First-principles data

According to HSE06, a random alloy of Sr0.5Ca0.5WO4 (I41/a) has a calculated band gap of 5.88 eV. According to HSE06, the (001) triclinic Sc₂V₃O₈ surface (P1̄) (Sc-terminated, with 2 O beneath, from the bulk band edges) has an electron affinity of 0.64 eV. According to r2SCAN with HSE06 band edges, a bismuth self-interstitial (Biᵢ) in cubic Bi₁₂SnO₂₀ (I23) (defect formation energy minimized over growth conditions) (remark: further charges may be stable) has a formation energy with Fermi level in mid gap of 1.94 eV. According to r2SCAN+rVV10, a neutral vacant cadmium site (Vac_Cd) in cubic HgCd₃Te₄ (P4̄3m) (Cd-rich conditions) has a formation energy of 2.45 eV. At the r2SCAN level, the (102) surface of Cu2GaBSe4 (I-4) (ending in Se over Cu2GaBSe2, from the bulk band edges) shows an ionization energy of 5.12 eV. At the r2SCAN level, the (11̄0) triclinic LaBN₂ surface (P1̄) (terminated by a half layer of N, with B beneath) shows an outer atoms move out from slab middle (N) of -0.39 Å. At the r2SCAN level, the (010) monoclinic LaP₂ surface (Cc) (La₂P-terminated, with 2 P beneath) shows a filled surface states above valence top of 0.13 eV and a tensile surface stress averaged over directions of 0.2 N/m. At the HSE06 level, Ge on Si's site next to Ge on Si's site in β-Si3N4 (P63/m) (remark: Ge_Si–Ge_Si(-4) has rearranged away from the named sites; Ge_Si–Ge_Si(-4) may not be converged; some electrons of Ge_Si–Ge_Si(-4) may be the host's own) shows a binding energy (positive if they attract) (Fermi level at the conduction band's bottom) of -1.47 eV. According to r2SCAN, a neutral vacant nickel site (Vac_Ni) in tetragonal LaNiSi (I4₁md) (Ni-rich conditions) has a unrelaxed formation energy of 1.46 eV and a change of net moment of 0.0 μB. According to r2SCAN+rVV10 with HSE06 band edges, a fluorine dopant on a selenium site (F_Se) in monoclinic AgCdInSe₃ (Cm) (2a site, fractional coordinates 0.5, 0, 0.25, growth limit where the defect forms most readily) has a formation energy with Fermi level in mid gap of 1.08 eV. At the PBE0 level, the carbon-gallium pair (C_N–Ga_Al) in wurtzite AlN (P6₃mc) (remark: C_N–Ga_Al(+5) may not be converged) shows a transition level above valence band (+5/+1) of 0.78 eV. At the r2SCAN+rVV10 level, CaS2O6 (R3) shows a nearest neighbours (S–O) of 1.46 Å and a nearest neighbours (Ca–O) of 2.35 Å. According to r2SCAN+rVV10, the (101) surface of Ba2ZnSe3 (Pnma) (ending in Ba over 2 Se and Se, from the bulk band edges) has an ionization energy of 3.60 eV. According to HSE06, the (100) triclinic SmBO₃ surface (P1̄) (O-terminated, with O and Sm beneath, from the bulk band edges) (remark: 4f levels left out) has an electron affinity of 0.09 eV. According to r2SCAN with HSE06 band edges, hydrogen at an interstitial site (Hᵢ) in orthorhombic UO₂Cl₂ (Pnma) has a transition level above valence band (+1/0) of 1.63 eV and a transition level below conduction band (+1/0) of 1.80 eV. According to r2SCAN+rVV10 with HSE06 band edges, hydrogen at an interstitial site (Hᵢ) in monoclinic Cu₃Ga₃Te₄Se₂ (C2) has a transition level above valence band (+1/-1) of 0.65 eV and a transition level below conduction band (+1/-1) of 0.66 eV.